[r²SCAN] FeRhCu2 (I-4m2): heat of formation = -0.03 eV/atom
[r²SCAN] monoclinic Y₂MgRu₂ (C2/c, #15): local magnetic moment on Ru = 0.38 Bohr magnetons
[r2SCAN+U] Ag2CrH2F8 (C2/m): nearest-neighbour H–F distance = 0.98 Å, nearest-neighbour Cr–F distance = 1.89 Å, nearest-neighbour Ag–F distance = 2.35 Å
[HSE06] triclinic CeAgBr₆ (P1̄, #2): highest Ag on-site moment magnitude within atom-centered spheres = 0.27 Bohr magnetons, highest Br on-site moment magnitude within atom-centered spheres = 0.12 Bohr magnetons